At the r²SCAN level, an In atom (neighbours O at 2.02, 2.05, 2.09, 2.19 and 2.28 Å; nearest metal Ga at 2.93 Å; 3.17 Å from the defect) at interstitial H (charge +1; as a hydroxyl; nearest metals Zn at 2.4 Å, In at 2.5 Å, Zn at 2.8 Å, Zn at 2.9 Å and Ga at 3.2 Å) in a-InGaZnO4 (low density, 4.75 g/cc) (remark: such values missed their lab check, which had only other elements; a learned potential made the glass; includes a lasting rearrangement of the glass) shows a quadrupole coupling C_Q of ¹¹⁵In of -174 MHz and a field-gradient asymmetry η of 0.88.